compound	symmetry	system	theory	remark	energy of substitution [eV]
211 MAX phase Nb<sub>2</sub>AlC	-	Pb atom occupying an Al lattice site, 1 of 8 replaced	HSE06 hybrid DFT	doubtful: it includes the strain energy of another functional's geometry	1.3
Co<sub>7</sub>B<sub>3</sub>	No. 186	Fe atom occupying a Co lattice site (site 1 of 3), 1 of 28 replaced	BEEF-vdW	doubtful: it includes the strain energy of another functional's geometry	-0.1
Ga<sub>2</sub>B<sub>3</sub>P<sub>5</sub>	No. 44	Sn atom occupying a P lattice site (next to 1 B), 1 of 15 replaced	r2SCAN meta-GGA	-	2.8
PdGeS2Se	C2/m	Te substituting for S (2-fold site), 1 in 12	DFT-LDA	doubtful: it includes the strain energy of another functional's geometry	0.8